Compound & Symmetry & Case & Theory & E$_{form}$ [eV per atom] & experiment \\
\hline
Ni2B & I4/mcm & - & r2SCAN meta-GGA & -0.29 & formation enthalpy -63.8 kJ/mol (tetragonal, 298 K) \\
Au1 O2 Sc1 & No. 194 & - & r2SCAN meta-GGA & -2.43 & - \\
La2 S1 Te2 & No. 36 & - & HSE06 hybrid DFT & -2.04 & - \\
rhombohedral BiFeO$_3$ & - & - & r2SCAN meta-GGA & -1.48 & - \\
Al3 Fe1 Y2 & No. 166 & - & r2SCAN meta-GGA & -0.43 & - \\
Fe3 Si8 Tc1 & No. 123 & - & r2SCAN meta-GGA & -0.19 & - \\
Ti4VN4 & I4/m & - & r2SCAN meta-GGA & -1.72 & - \\
O8 Ta2 Zn3 & No. 15 & - & r2SCAN meta-GGA & -2.44 & - \\
C1 N3 Ti4 & No. 12 & - & r2SCAN meta-GGA & -1.73 & - \\
O6 Ta2 V1 & No. 136 & - & r2SCAN meta-GGA & -2.98 & - \\
MgB2O4 & Pbcn & - & r2SCAN+rVV10 & -2.73 & - \\
KSc2F7 & Cmmm & - & r2SCAN+rVV10 & -4.10 & - \\
SrMnN2 & Pbca & - & r2SCAN meta-GGA & -0.71 & - \\
Mo1 Nb1 O4 & No. 65 & - & HSE06 hybrid DFT & -2.29 & - \\
Mg2 S3 Zn1 & No. 9 & - & r2SCAN+rVV10 & -1.41 & - \\
H4 Mg2 Os1 & No. 63 & - & r2SCAN+rVV10 & -0.35 & - \\
LiNbO3-type FeGaO$_3$ & - & - & HSE06 hybrid DFT & -1.82 & - \\
Ba2 Cd1 Te3 & No. 62 & - & r2SCAN+rVV10 & -1.59 & - \\
In1 Y2 & No. 194 & - & r2SCAN meta-GGA & -0.50 & - \\
CsK2Cu3As2 & R-3m & - & r2SCAN meta-GGA & -0.40 & - \\
Fe1 H6 Mg2 & No. 225 & - & r2SCAN meta-GGA & -0.32 & formation enthalpy -232.2 kJ/mol, or -0.2674 eV/atom \\
MgSiO$_3$ perovskite & - & - & r2SCAN meta-GGA & -2.87 & formation enthalpy -1445.1 kJ/mol (perovskite, 298.15 K) \\
Zn3Mo2O9 & Cmcm & no spin & r2SCAN meta-GGA & -1.92 & - \\
Ba1 O6 Te2 & No. 63 & - & r2SCAN meta-GGA & -1.68 & - \\
Ag3 As1 Se4 & No. 31 & - & r2SCAN meta-GGA & -0.11 & - \\
Ca1 In3 & No. 221 & - & r2SCAN meta-GGA & -0.41 & - \\
Ba2Ir3O8 & C2/m & - & r2SCAN meta-GGA & -1.57 & - \\
Al1 C3 Ta4 & No. 194 & - & r2SCAN meta-GGA & -0.66 & - \\
Ga2 Hf1 Pd1 & No. 63 & - & r2SCAN meta-GGA & -0.63 & - \\
Mn1 P1 Se3 & No. 148 & - & r2SCAN+rVV10 & -0.51 & - \\
Ti2C & R-3m & - & r2SCAN meta-GGA & -0.73 & - \\
CdAl4Sb4S & R3m & - & r2SCAN+rVV10 & -0.36 & - \\